Formula & Space group & System & Method & Result \\
\hline
Zr6WPt & I4/mmm & -1.6% uniaxial strain along [110] & AM05 & density of states within about 0.2 eV of the Fermi energy 1.141 states/eV per atom \\
SrAu₂P & I4̄m2, #119 & - & LDA & density of states within about 0.2 eV of the Fermi energy 0.491 states/eV per atom; mean magnitude of the group velocity on the Fermi surface 3.937 10⁵ m/s \\
TiNbVW & F-43m & -0.75% biaxial strain in the (001) plane & r²SCAN & density of states within about 0.2 eV of the Fermi energy 1.592 states/eV per atom; mean magnitude of the group velocity on the Fermi surface 3.881 10⁵ m/s; strain energy Es 1.340 meV atom⁻¹; ⟨σ∥⟩ (tension positive) -1.892 GPa \\
TaNiCuSi₂ & I4̄m2, #119 & - & SG4 & density of states within about 0.2 eV of the Fermi energy 0.217 states/eV per atom; G_VRH 75.01 GPa; E_Hill 200.4 GPa; C11 260.8 GPa; C12 188.7 GPa; C13 159.3 GPa \\
Ge₃C & P6₃mc, #186 & - & GFN1-xTB (tight binding) & density of states within about 0.2 eV of the Fermi energy 0.134 states/eV per atom; G_VRH 31.25 GPa; E_Hill 84.50 GPa; C11 124.2 GPa; C12 87.05 GPa; C13 58.72 GPa \\
BaCu₂As₂ & P4/nmm, #129 & +3.6% shear strain between [001] and [100] & r2SCAN+SOC & density of states within about 0.2 eV of the Fermi energy 0.389 states/eV per atom; strain energy Es 4.873 meV atom⁻¹; stress in shear 2.152 GPa \\
MgHfAg₄ & Cmmm, #65 & - & PBEsol & density of states within about 0.2 eV of the Fermi energy 0.406 states/eV per atom; G_VRH 34.93 GPa; E_Hill 95.04 GPa; Voigt-Reuss-Hill Poisson ratio ν_VRH 0.360; polycrystalline P-wave velocity 4.000 km/s; transverse wave speed cT in a polycrystalline solid 1.868 km/s \\
B₄AlN₂As₃ & R3m, #160 & - & r2SCAN+SOC & density of states within about 0.2 eV of the Fermi energy 0.037 states/eV per atom \\
In₄AlAs₂Bi₃ & Imm2, #44 & - & PBEsol & density of states within about 0.2 eV of the Fermi energy 0.068 states/eV per atom; G_VRH 18.16 GPa; E_Hill 47.89 GPa; Voigt-Reuss-Hill Poisson ratio ν_VRH 0.319; polycrystalline P-wave velocity 3.254 km/s; transverse wave speed cT in a polycrystalline solid 1.678 km/s \\
TaNb₂Mn & Immm, #71 & on the lattice of HfNb2Mn & LDA & density of states within about 0.2 eV of the Fermi energy 0.644 states/eV per atom; mean magnitude of the group velocity on the Fermi surface 5.043 10⁵ m/s \\
VAgGa & P4/nmm, #129 & - & HSE06 & density of states within about 0.2 eV of the Fermi energy 0.319 states/eV per atom \\
TiTe₂ & P6₃mc, #186 & +1.5% biaxial strain in the (0001) plane & v2-sregTM & density of states within about 0.2 eV of the Fermi energy 0.478 states/eV per atom \\
Y₂TiIn₂ & Immm, #71 & - & TM & density of states within about 0.2 eV of the Fermi energy 0.825 states/eV per atom; spin polarization P close to the Fermi level 8.12 %; largest atomic spin magnetic moment 0.968 μ_B \\
CaPdAlSi₂ & I4̄m2, #119 & - & PBEsol & density of states within about 0.2 eV of the Fermi energy 0.219 states/eV per atom; G_VRH 56.66 GPa; E_Hill 143.4 GPa; C11 166.6 GPa; C12 51.65 GPa; C13 68.67 GPa \\
ZrNi₂As₂ & I4/mmm, #139 & - & LDA & density of states within about 0.2 eV of the Fermi energy 0.547 states/eV per atom \\
TiTaN & P4/mmm, #123 & - & HSE06 & density of states within about 0.2 eV of the Fermi energy 0.226 states/eV per atom; mean magnitude of the group velocity on the Fermi surface 4.718 10⁵ m/s \\